When a neutral vacancy on the thallium sublattice in Bi3TlCs4 (Pmm2, #25) (supercell of 32 atoms) is calculated with BLYP, the N(E) within ~0.4 eV of E_F is 0.513 states/eV per atom.
We ran DFT-HSE06 on Ag6MgCa (Pmm2, #25) and found that its N(E) within ~0.4 eV of E_F is 0.258 states/eV per atom.
When a neutral vacancy on the strontium sublattice (site 2 of 3) in Ag4CaSr3 (P4/mmm, #123) (supercell of 32 atoms) is calculated with SCAN+rVV10, the N(E) within ~0.4 eV of E_F is 0.633 states/eV per atom.
When Au3Ag3Al2 (P-62m) is calculated with DFT-HSE06, the N(E) within ~0.4 eV of E_F is 0.183 states/eV per atom.
We ran DFT-r2SCAN on Ga2Co3IrMn2 (P-4m2, #115) and found that its N(E) within ~0.4 eV of E_F is 0.737 states/eV per atom, its spin polarisation of the electronic states near the Fermi level is 7.19 % and its highest spin magnetic moment among all atomic sites is 3.180 μB.
When Ga6Ag5Mg (C2/m, #12) is calculated with MVS, the N(E) within ~0.4 eV of E_F is 0.309 states/eV per atom.
We ran DFT-r2SCAN on neutral antisite ruthenium on the tungsten sublattice in Ru2W2NbTa3 (Pmm2, #25) (supercell of 32 atoms) (remark: doubtful: the average over energy may be far from the value at the Fermi level itself, and can even change the other way) and found that its N(E) within ~0.4 eV of E_F is 0.514 states/eV per atom.
When tin-site indium (5-fold site) in Sn2Rh2Sr (Cmme, #67) (1 of 12 replaced) is calculated with DFT-PBEsol, the N(E) within ~0.4 eV of E_F is 0.543 states/eV per atom.
We ran vdW-DF-cx on Au substituting for Ni in HfPt2Ni (P4/mmm) (25% Au) and found that its N(E) within ~0.4 eV of E_F is 0.507 states/eV per atom.
We ran DFT-PBEsol on Cd2KCsSbAs (P1, #1) and found that its N(E) within ~0.4 eV of E_F is 0.085 states/eV per atom.
We ran BEEF-vdW on neutral antisite palladium on the indium sublattice (next to 3 Au and 6 Pd) in In2AuNiPd (P3m1, #156) (supercell of 30 atoms) and found that its N(E) within ~0.4 eV of E_F is 0.484 states/eV per atom.
When P substituting for Bi in Pd5ZnBi (P4/mmm) (1 in 4) is calculated with DFT-HSE06, the N(E) within ~0.4 eV of E_F is 0.272 states/eV per atom.
We ran AM05 on Hf9Ta2NbO3 (P-3m1) and found that its N(E) within ~0.4 eV of E_F is 0.664 states/eV per atom.
When Ag substituting for Ru in RuRh4Al5 (P4/mmm) (1 in 4) is calculated with DFT-PBEsol, the N(E) within ~0.4 eV of E_F is 0.265 states/eV per atom.
We ran DFT (LDA) on C15 Co2Nb and found that its N(E) within ~0.4 eV of E_F is 1.549 states/eV per atom.
When InCa3O (Pm-3m, #221) is calculated with HISS, the N(E) within ~0.4 eV of E_F is 0.425 states/eV per atom.